First-principles data

Formula	Space group	System	Functional	Work function φ [eV]
(110) HfPd4Zn5 surface	P4/mmm, tetragonal	slab thickness = 8.7 Å	HSE12	4.45
(110) IrPdCuGa surface	F-43m, cubic	slab thickness = 10.6 Å	r2SCAN+SOC	4.93
(110) Hf3Fe2Cu surface	P4/mmm, tetragonal	slab thickness = 8.7 Å	DFT (PBEsol)	4.22
(110) WRu2Zn surface	Fm-3m, cubic	slab thickness = 4.3 Å	DFT (PBEsol)	4.94